Calculated properties

Q: What does HSE06 give for a (010)-oriented surface of Al5Fe6Mn in No. 65 (6.0 Å slab)?
A: The magnetization M is 1.49 μB/atom.

Task: estimate the r²SCAN result for a (0001)-oriented surface of Fe2Ru2V3 in No. 166 (11.8 Å slab) (remark: doubtful).
Answer: magnetization M 0.44 μB/atom

Task: estimate the PBEsol+SOC result for UKF6 in No. 148.
Answer: magnetization M 0.10 μB/atom

Q: What does LDA give for an ultrathin sheet of Ga2Fe2S5 in No. 164 (2 monolayers) (remark: not the ground state)?
A: The magnetization M is 0.80 μB/atom.

Task: estimate the PBEsol+SOC result for a (10-10)-oriented surface of Fe4NbTi in No. 164 (4.0 Å slab) (remark: doubtful).
Answer: magnetization M 1.06 μB/atom

Q: What does HSE06 give for a (100)-oriented surface of MnW4 in No. 87 (10.3 Å slab)?
A: The magnetization M is 0.62 μB/atom.

Task: estimate the r²SCAN result for Al8Rh5CoMn2 in No. 139.
Answer: magnetization M 0.33 μB/atom

Q: What does BEEF-vdW give for TaFeTe3 in No. 11?
A: The magnetization M is 0.37 μB/atom.

Q: What does PBEsol give for a (001)-oriented surface of CrAgBaTe3 in No. 11 (9.5 Å slab)?
A: The magnetization M is 0.50 μB/atom.

Q: What does PBEsol give for Fe8Si in No. 139 (remark: doubtful)?
A: The magnetization M is 0.17 μB/atom.

Q: What does WC give for a (100)-oriented surface of Cu4Pt2Co in No. 71 (6.7 Å slab)?
A: The magnetization M is 0.30 μB/atom.

Task: estimate the r²SCAN result for a (010)-oriented surface of CoFe3Mn in No. 8 (5.9 Å slab).
Answer: magnetization M 2.83 μB/atom